First-principles data

Within r2SCAN meta-GGA, a Zn atom (with a share of the trapped electrons; neighbours O at 1.96, 2.21 and 2.31 Å; nearest metal Zn at 2.53 Å; 1.57 Å from the defect) at an O vacancy holding one H (charge -1; as H on metal; the missing O was bonded to 2 Ga and 2 Zn; nearest metals Zn at 1.3 Å, Zn at 1.6 Å, Ga at 2.3 Å, In at 2.8 Å and Ga at 3.2 Å) in amorphous InGaZnO4 (cooled at 3 K/ps) (remark: such values missed their lab check; a learned potential made the glass; it may ionize in a larger cell; metals trap two of the electrons, and in HSE06 such forms are almost never as stable as charge +1) is found to have a quadrupole coupling C_Q of ⁶⁷Zn of -29.3 MHz and a field-gradient asymmetry η of 0.21.